Calculated properties

PBEsol gives a (101)-oriented film of MnFe (around 8 Å thick, {111} surface in the parent cubic setting, substitutional Pt on the outermost Mn sites) (remark: doubtful) a spin polarization near E_F of -5.71 % and a largest single-site spin moment (m_max) of 1.642 Bohr magnetons.